First-principles data

Compound, Case, Functional, Remark, Result
amorphous InGaZnO_x (In/Ga/Zn molar ratio 2/2/1), "Ga atom (bonded to 4 O at 1.82 to 1.91 Å), defect-free, melt-quenched sample 8", r²SCAN with semicore states, such values missed their lab check; a learned potential made the glass, ⁷¹Ga quadrupolar coupling constant C_Q -20.4 MHz
clean Cu(111), "C atom (bonded to H, C and N; 4.3 Å above the adsorbate-free surface's top heavy atom) of intact adsorbed imidazole, θ = 1.14 nm⁻²", r²SCAN ΔSCF on r²SCAN+rVV10 geometries, not checked against measurements, "initial-state part of the C 1s shift (relative to C bonded to H, C and N in gaseous imidazole, 1.37 and 1.37 Å from its heavy neighbours, after adding the adsorbate-free surface's work function) 2.07 eV"
"breaking of the Y-O bond in a cluster model of Y2O3, YCl2(H2O)-OY(OH)2(H2O), by aqueous H2O2 along a pathway that preserves the latter's O-O bond", "3 additional explicit water molecules, 1 M etchant, pathway in which the metal first binds the incoming group", ωB97M-V/SMD//B3LYP-D4, "this method missed its lab check; includes the metal's uptake of water; the metal may hold too few waters; forms with a further bridge, which can be much lower, were left out", Gibbs free energy of the fourth transition state (Y-O bond cleavage) relative to the separated reactants at 25 °C -54.1 kJ mol⁻¹; ΔG(separated reactants → product complex) at 25 °C -64.4 kJ mol⁻¹
a shorted capacitor of tetragonal (P4mm) BaTiO3 (001) between Pt(001) electrodes, "13 cation planes thick, ending in TiO2, fcc Pt strained to fit the film, abrupt single-domain model, at the interface that the polarization points toward", r²SCAN+rVV10, not checked against measurements, d_int (last cation plane of the film to first plane of the electrode) 2.03 angstrom; buckling of the first electrode layer 0.00 angstrom; Bader charge per unit area of the electrode half nearer the interface -0.25 e/nm²; average net charge on the film's outermost oxygen atoms from Bader analysis -1.15 e; Δz_max of the film's O beyond its outermost cations -0.11 angstrom
gaseous SnI2, name: tin diiodide, binary-encounter-Bethe (BEB) theory on Hartree-Fock orbitals with an ωB97M-V threshold, not checked against measurements, total electron impact ionisation cross-section at 10 eV 0.382 Å²; total electron impact ionisation cross-section at 12 eV 2.19 Å²; total electron impact ionisation cross-section at 15 eV 5.39 Å²; total electron impact ionisation cross-section at 20 eV 9.32 Å²; total electron impact ionisation cross-section at 30 eV 13.3 Å²; total electron impact ionisation cross-section at 50 eV 15.1 Å²
gas-phase reaction Cu(NEtMe) → Cu(NHMe) + C2H4, -, PBE0-D3(BJ), not checked against measurements, ΔrH(298 K) 94.9 kJ mol⁻¹; ΔS_rxn at 298 K and 1 bar 161 J/(mol K)
"Al2O3(1-102) (α phase, hydroxylated, terminal OH: 4.1 nm⁻², bridging OH: 4.1 nm⁻²)", "C atom (in C3H9Si; bonded to 3 H and Si; one of 3 alike) of the adsorbed product of the step O-H* + SiMe3(NMe2) → O-SiMe3* + HNMe2, θ = 0.82 nm⁻²", PBEsol ΔSCF on r²SCAN+rVV10 geometries, not checked against measurements; the product may have lower forms, ΔEB(C 1s) relative to C bound to one Si and 3 H in gaseous (CH3)3SiN(CH3)2 -1.05 eV
fourth intermediate in the aqueous cleavage of the Si-N bond of Si(NHSiH3)2(NH2)-NH2 (a cluster model of silicon nitride) by water (helped by H3PO4), "3 further explicit waters, etchant at 1 mol/L, associative path; at this point: adduct", ωB97M-V/SMD//B3LYP-D4, -, Wiberg bond index of the Si–N bond to the leaving group 0.46; IAO atomic charge at the Si centre 1.69 e; partial charge on the leaving nitrogen from intrinsic atomic orbital analysis -0.75 e
the aqueous equilibrium [Cu(H2O)4]⁺ + C3H5NO2S²⁻ ⇌ [Cu(C3H5NO2S)(H2O)]⁻ + 3 H2O, "ligand, in any protonation state: L-cysteinate", r²SCAN-D4/SMD//B3LYP-D4 with no outer waters, the same calculation in ωB97M-V/SMD missed its lab check; the method's mean absolute error on like measurements is 8.8 log units, log K for binding at 25 °C 26.5
amorphous TiO2 with 4.1 OH per nm², "reaction O-H* + hexyne → O-(hexyne·H)* (hexyne = 3-hexyne), 1.46 nm² cell", rev-vdW-DF2//r²SCAN+rVV10, not checked against measurements; one patch of a glass that a learned potential made, ΔEr for forming the adsorbed products from the non-interacting reactants -1.15 eV
amorphous InGaZnO_x (In/Ga/Zn molar ratio 2/1/3), "O atom (neighbours Ga at 1.86 Å (which has 3 O), Zn at 1.97 Å (4 O), In at 2.15 Å (5 O); 2.86 Å from the defect) at an O vacancy (charge +1; the missing O was bonded to 1 Ga and 2 Zn; nearest metals Ga at 1.7 Å, Zn at 2.0 Å, Zn at 2.1 Å, Zn at 3.0 Å and Ga at 3.5 Å)", DFT-r2SCAN, a learned potential made the glass; this form is never the stable one in HSE06, integrated s spin density within the atom's PAW sphere 0.004 electrons; p-orbital spin population in the atom's PAW sphere 0.050 electrons
"(Ca, Ge) co-doped layered hexagonal GaN with 16.7% Ca and 16.7% Ge on the cation sites, layers held flat", "no applied stress, one SQS realization with cell contents Ga32Ca8Ge8N48", DFT-r2SCAN, not checked against measurements, total energy relative to the wurtzite structure 402.3 meV per formula unit